PET-MAD-S 1.6 (machine-learned potential) predicts that Sn substituting for Al in CaNbIr2Al [I-4m2] (1 in 5) has a ΔE_sub of 0.74 eV.
r2SCAN+rVV10 gives Ge substituting for In (site 2 of 2) in In2GaAl3As6 [P3m1] (1 in 8) (remark: doubtful: it includes the strain energy of another functional's geometry) a ΔE_sub of 1.32 eV.
SevenNet-l3i5 (machine-learned potential) predicts that a Se-on-O substitution (SeO) (site 3 of 3) in sodium tellurate(IV) [P2_1/c, no. 14] (1 of 24 replaced) has a ΔE_sub of 2.77 eV.
MACE-MPA-0 (machine-learned potential) gives a Ga-on-In substitution (GaIn) (site 7 of 7) in In7NP3As3 [Imm2, no. 44] (1 of 14 replaced) a ΔE_sub of -0.35 eV.
SevenNet-l3i5 (machine-learned potential) predicts that a Zr-on-Sc substitution (ZrSc) in Lu2ScAlO6 [C2/m, no. 12] (1 of 4 replaced) has a ΔE_sub of 1.41 eV.
DFT (r2SCAN) predicts that a Bi-on-Sn substitution (BiSn) in kesterite MgCu2SnSe4 (1 of 4 replaced) has a ΔE_sub of 0.98 eV.
vdW-DF-cx predicts that a Cd-on-Sc substitution (CdSc) (site 2 of 2) in Sc2BiSbTe6 [P1, no. 1] (1 of 6 replaced) (remark: doubtful: it includes the strain energy of another functional's geometry) has a ΔE_sub of 2.97 eV.
OFR2 gives a Hf-on-La substitution (HfLa) in La2Zn3Al6 [P31m, no. 157] (1 of 6 replaced) (remark: doubtful: it includes the strain energy of another functional's geometry) a ΔE_sub of 2.05 eV.
BEEF-vdW gives a Br-on-Te substitution (BrTe) (site 2 of 3) in ordered PbSe0.5Te0.5 [Pm, no. 6] (1 of 6 replaced) (remark: doubtful: it includes the strain energy of another functional's geometry) a ΔE_sub of -0.66 eV.
hybrid DFT (HSE06) predicts that a Pb-on-Ga substitution (PbGa) (next to 1 In, 2 S and 1 Se) in a sheet of In3Ga3SSe5 (1 of 9 replaced) (remark: doubtful: it includes the strain energy of another functional's geometry) has a ΔE_sub of 1.61 eV.
DFT (r2SCAN) predicts that an Ag-on-Pd substitution (AgPd) (next to 2 Mg, 4 Mn and 6 Pd) in MgMn2Pd5 [C2/m, no. 12] (1 of 20 replaced) has a ΔE_sub of 0.76 eV.
r2SCAN+rVV10 gives a Cr-on-Mn substitution (CrMn) in defect chalcopyrite manganese selenogallate (1 of 5 replaced) a ΔE_sub of 1.15 eV.
DFT (LDA) gives a Zr-on-Ca substitution (ZrCa) in CaAu2Al [R-3m, no. 166] (1 of 8 replaced) (remark: doubtful: it includes the strain energy of another functional's geometry) a ΔE_sub of 0.80 eV.
PET-MAD-S 1.6 (machine-learned potential) gives a Ti-on-Hf substitution (TiHf) in hafnium diantimonide [I4/mcm, no. 140] (1 of 8 replaced) a ΔE_sub of 0.24 eV.
DFT (PBEsol) gives Bi substituting for P (site 3 of 5) in Nb8AsP7 [Amm2] (1 in 14) a ΔE_sub of 3.81 eV.
DFT (LDA) predicts that a Se-on-Te substitution (SeTe) (site 3 of 3) in Ag2SnTe3 [Cc, no. 9] (1 of 18 replaced) has a ΔE_sub of -0.24 eV.